{"formula": "diamond cubic Si", "case": "V_Si–F_i complex, charge -1, spin 1, about C3v symmetry, nucleus: Si with 4 Si at 2.36 to 2.37 Å, 3.91 Å from the atom with the most spin, mean of 6 alike", "xc": "r2SCAN on HSE06 geometries", "remark": "the isotropic part lacks core polarization", "A_iso(²⁹Si) [MHz]": -13.0, "axial component b of the ²⁹Si hyperfine tensor (A∥ = a + 2b) [MHz]": -1.58}